perovskite SrHfO3 with 1 Nb for Hf and 1 N for O in 8 formula units, lowest arrangement found, stress-free, space group P1, pseudocubic axes a ≤ b ≤ c
functional: PBEsol on r2SCAN+rVV10 geometries
remark: not checked against measurements
a-axis Born effective charge averaged over the Sr atoms: 2.48 e
site-averaged b-axis Born effective charge of strontium: 2.53 e
⟨Z*_cc⟩ of Sr: 2.52 e
a-axis Born effective charge averaged over the Hf atoms: 5.83 e
site-averaged b-axis Born effective charge of hafnium: 5.81 e
⟨Z*_cc⟩ of Hf: 5.87 e

AlMe2Cl adsorbed on Si(111), with one OH on each top Si atom, adsorbed without dissociation, 0.87/nm²
functional: HSE06-D3//r2SCAN+rVV10
remark: not checked against measurements; an idealized termination
adsorption energy with respect to 1/2 (AlMe2Cl)2(g): -0.89 eV

polar orthorhombic HfO2 (space group 29) with cation-site Er at 6.25% and compensating O vacancies on 1.56% of the O sublattice, all stresses relaxed to zero, one SQS model Hf30Er2O63, homogeneous (not domain-wall) switching with polar and spacer layers swapped
functional: HSE06 on r2SCAN+rVV10 geometries
remark: another path to the same state is lower; 4f levels left out
calculated band gap (at the transition state): 5.13 eV

the reaction Ru(CH2CHCHCH2)(CO)3(g) + 11/2 O2(g) → Ru(s) + 4 CO2(g) + 3 CO(g) + 3 H2O(g)
functional: ωB97M-V with measured sublimation enthalpies
remark: this method missed its lab check
ΔH_r at 298 K: -23.15 eV